Q: What does DFT (r2SCAN) give for Y2TiRuSi2 (P-4m2)?
A: The Si 3p electron count per atom (filled states) is 3.1 and the Si 3p-band center vs. E$_{F}$ (occupied states) is -2.74 eV.

Q: What does r2SCAN+U give for TlMnPuCl$_{6}$ (P-31c)?
A: The Tl 6s electron count per atom (filled states) is 2.0, the occupied Tl 6s band center relative to the valence band maximum is -3.69 eV, the Tl 6p electron count per atom (filled states) is 0.6, the Mn 3d electron count per atom (filled states) is 5.2, the occupied Mn 3d band center relative to the valence band maximum is -3.37 eV and the Pu 6d electron count per atom (filled states) is 1.7.

Task: estimate the r2SCAN+U result for K$_{4}$NpO$_{2}$(SO$_{4}$)$_{2}$Cl (P2/c).
Answer: K 3p electron count per atom (filled states) 6.0, occupied K 3p band center relative to the valence band maximum -12.23 eV, Np 6d electron count per atom (filled states) 1.5, occupied Np 6d band center relative to the valence band maximum -4.16 eV, Np 5f electron count per atom (filled states) 3.9 and occupied Np 5f band center relative to the valence band maximum -1.14 eV

Q: What does r2SCAN+rVV10 give for Rb$_{3}$TlAu$_{6}$Se$_{5}$ (P31m)?
A: The Rb 4p electron count per atom (filled states) is 6.0, the occupied Rb 4p band center relative to the valence band maximum is -10.78 eV, the Tl 6s electron count per atom (filled states) is 1.9, the occupied Tl 6s band center relative to the valence band maximum is -4.10 eV, the Tl 6p electron count per atom (filled states) is 1.1 and the Au 5d electron count per atom (filled states) is 9.6.

Q: What does DFT (r2SCAN) give for PZO (Imma)?
A: The O 2p electron count per atom (filled states) is 4.9 and the occupied O 2p band center relative to the valence band maximum is -2.35 eV.

Task: estimate the DFT (r2SCAN) result for Li$_{3}$PmBi$_{2}$ (P-3m1).
Answer: Pm 5d electron count per atom (filled states) 2.0, Bi 6s electron count per atom (filled states) 1.7, Bi 6s-band center vs. E$_{F}$ (occupied states) -11.01 eV, Bi 6p electron count per atom (filled states) 4.3 and Bi 6p-band center vs. E$_{F}$ (occupied states) -2.49 eV

Q: What does DFT (r2SCAN) give for ScHf$_{2}$NbCo$_{8}$ (R3m)?
A: The Co 3d electron count per atom (filled states) is 7.8 and the Co 3d-band center vs. E$_{F}$ (occupied states) is -2.54 eV.

Task: estimate the r2SCAN+rVV10 result for La$_{4}$SnAs$_{2}$ (I-42d).
Answer: La 5d electron count per atom (filled states) 2.1, La 5d-band center vs. E$_{F}$ (occupied states) -2.15 eV, La 4f electron count per atom (filled states) 0.2, La 4f-band center vs. E$_{F}$ (occupied states) -1.69 eV, Sn 5s electron count per atom (filled states) 1.3 and Sn 5s-band center vs. E$_{F}$ (occupied states) -7.10 eV

Q: What does DFT (r2SCAN) give for BaEuAg2S2F2 (P4mm)?
A: The Eu 4f electron count per atom (filled states) is 6.8, the Eu 4f-band center vs. E$_{F}$ (occupied states) is -0.15 eV, the S 3p electron count per atom (filled states) is 5.0, the S 3p-band center vs. E$_{F}$ (occupied states) is -4.22 eV, the F 2p electron count per atom (filled states) is 5.6 and the F 2p-band center vs. E$_{F}$ (occupied states) is -6.95 eV.

Task: estimate the r2SCAN+U+rVV10 result for Rb2BaMnI6 (R-3).
Answer: I 5p electron count per atom (filled states) 5.7 and occupied I 5p band center relative to the valence band maximum -1.04 eV

Task: estimate the DFT (r2SCAN) result for ScInWO6 (P-31c).
Answer: W 5d electron count per atom (filled states) 3.0, occupied W 5d band center relative to the valence band maximum -4.10 eV, O 2p electron count per atom (filled states) 4.9 and occupied O 2p band center relative to the valence band maximum -2.16 eV

Task: estimate the DFT (r2SCAN) result for Ag$_{2}$GaSn (P2$_{1}$/m).
Answer: Sn 5s electron count per atom (filled states) 1.6, Sn 5s-band center vs. E$_{F}$ (occupied states) -6.99 eV, Sn 5p electron count per atom (filled states) 2.7 and Sn 5p-band center vs. E$_{F}$ (occupied states) -3.01 eV

Q: What does DFT (r2SCAN) give for Sr$_{2}$PtAuGa$_{4}$ (Amm2)?
A: The Pt 5d electron count per atom (filled states) is 9.0, the Pt 5d-band center vs. E$_{F}$ (occupied states) is -3.63 eV, the Au 5d electron count per atom (filled states) is 9.5, the Au 5d-band center vs. E$_{F}$ (occupied states) is -5.37 eV, the Ga 4s electron count per atom (filled states) is 1.3 and the Ga 4s-band center vs. E$_{F}$ (occupied states) is -6.13 eV.

Q: What does DFT (r2SCAN) give for TiCo$_{4}$Ga$_{3}$ (I4/mmm)?
A: The Ga 4p electron count per atom (filled states) is 2.5 and the Ga 4p-band center vs. E$_{F}$ (occupied states) is -4.28 eV.

Task: estimate the r2SCAN+U result for Tl3BaMn2F9 (P-3m1).
Answer: Mn 3d electron count per atom (filled states) 5.1, occupied Mn 3d band center relative to the valence band maximum -1.57 eV, F 2p electron count per atom (filled states) 5.7 and occupied F 2p band center relative to the valence band maximum -3.84 eV

Q: What does DFT (r2SCAN) give for VCo$_{2}$Ga$_{3}$ (P4/mmm)?
A: The Ga 4p electron count per atom (filled states) is 2.4 and the Ga 4p-band center vs. E$_{F}$ (occupied states) is -4.29 eV.

Q: What does r2SCAN+rVV10 give for C$_{8}$H$_{10}$N$_{4}$Se$_{2}$ (C2/c)?
A: The C 2p electron count per atom (filled states) is 2.7, the occupied C 2p band center relative to the valence band maximum is -5.34 eV, the H 1s electron count per atom (filled states) is 0.6, the occupied H 1s band center relative to the valence band maximum is -6.11 eV, the N 2p electron count per atom (filled states) is 3.3 and the occupied N 2p band center relative to the valence band maximum is -4.69 eV.

Q: What does DFT (r2SCAN) give for sodium dithionate (P-31m)?
A: The S 3p electron count per atom (filled states) is 1.7, the occupied S 3p band center relative to the valence band maximum is -6.47 eV, the O 2p electron count per atom (filled states) is 4.9 and the occupied O 2p band center relative to the valence band maximum is -2.87 eV.

Task: estimate the DFT (r2SCAN) result for La$_{4}$CoPt$_{3}$ (Pmm2).
Answer: La 5d electron count per atom (filled states) 2.2, La 5d-band center vs. E$_{F}$ (occupied states) -2.42 eV, La 4f electron count per atom (filled states) 0.2, La 4f-band center vs. E$_{F}$ (occupied states) -2.13 eV, Pt 5d electron count per atom (filled states) 8.9 and Pt 5d-band center vs. E$_{F}$ (occupied states) -3.41 eV

Q: What does r2SCAN+rVV10 give for Rb$_{3}$Bi$_{2}$SbTe$_{6}$ (C2/m)?
A: The Rb 4p electron count per atom (filled states) is 6.0, the occupied Rb 4p band center relative to the valence band maximum is -11.20 eV, the Bi 6s electron count per atom (filled states) is 2.0, the occupied Bi 6s band center relative to the valence band maximum is -10.31 eV, the Bi 6p electron count per atom (filled states) is 2.5 and the Sb 5s electron count per atom (filled states) is 2.0.

Task: estimate the DFT (r2SCAN) result for Ti$_{5}$CN$_{4}$ (R-3m).
Answer: Ti 3d electron count per atom (filled states) 2.5, Ti 3d-band center vs. E$_{F}$ (occupied states) -4.05 eV, C 2p electron count per atom (filled states) 3.4, C 2p-band center vs. E$_{F}$ (occupied states) -3.81 eV, N 2p electron count per atom (filled states) 4.2 and N 2p-band center vs. E$_{F}$ (occupied states) -5.44 eV

Task: estimate the DFT (r2SCAN) result for La$_{3}$Ni$_{2}$Ge$_{3}$ (Cmcm).
Answer: La 5d electron count per atom (filled states) 2.1, La 5d-band center vs. E$_{F}$ (occupied states) -2.22 eV, La 4f electron count per atom (filled states) 0.2, La 4f-band center vs. E$_{F}$ (occupied states) -1.36 eV, Ni 3d electron count per atom (filled states) 8.9 and Ni 3d-band center vs. E$_{F}$ (occupied states) -1.67 eV

Task: estimate the r2SCAN+rVV10 result for FrRaNbSe4 (P21/m).
Answer: Nb 4d electron count per atom (filled states) 4.0, Se 4p electron count per atom (filled states) 4.8 and occupied Se 4p band center relative to the valence band maximum -1.65 eV

Task: estimate the DFT (r2SCAN) result for Ca$_{2}$IrCdN (P4/mmm).
Answer: Ir 5d electron count per atom (filled states) 7.8, Ir 5d-band center vs. E$_{F}$ (occupied states) -3.15 eV, Cd 4d electron count per atom (filled states) 10, Cd 4d-band center vs. E$_{F}$ (occupied states) -9.33 eV, N 2p electron count per atom (filled states) 4.4 and N 2p-band center vs. E$_{F}$ (occupied states) -5.29 eV